Simulation summary

Within hybrid DFT (HSE06), Heusler Ni2TaAl (relaxed using the r2SCAN functional) (remark: the lattice has imaginary phonons at 295 K in one or more functionals) is found to have a mean Fermi velocity vF of 5.74 ×10⁵ m/s.
An O atom (bonded to 1 In and 2 Ga at 1.82 to 2.15 Å) in In-Ga-Zn oxide (amorphous, 1:1:2 metal atomic ratio) (non-defective cell, melt-quench realization 6) was studied in DFT (r2SCAN) (remark: such values missed their lab check; a learned potential made the glass), where its oxygen-17 quadrupolar coupling C_Q equals 4.07 MHz and its EFG asymmetry parameter η equals 0.27.
Within ωB97X-D3(BJ), the reactant complex (RC) for the ligand-exchange reaction RhF6 + SiH2Cl2 → RhClF5 + SiH2ClF in the gas phase (quartet PES) is found to have a S − ΣS(free reactants) at 298 K, 1 bar of -119.5 J/(mol K), a sum of Hirshfeld charges on the atoms of the first reactant of -0.33 e and a total spin population on the atoms of the first reactant of 2.00.
Within transition-state theory on ωB97M-V//r2SCAN+rVV10, tricarbonyl(trimethylenemethane)ruthenium adsorbed on a full inhibitor layer of (dimethylamino)trimethylsilane (bound by SiMe3(NMe2) + H* → SiC3H9* + C2H7N; 2.8 per nm²) on amorphous SiO2 film surface with an areal OH density of 4.1/nm² (lateral cell area: 1.45 nm²) (remark: not checked against measurements; one patch of a glass that a learned potential made; the slab has a lower form; with estimated vibrations) is found to have a log10 of the molecular desorption rate constant in s⁻¹ at 150 °C of 11.8 and a log10 of the molecular desorption rate constant in s⁻¹ at 250 °C of 12.9.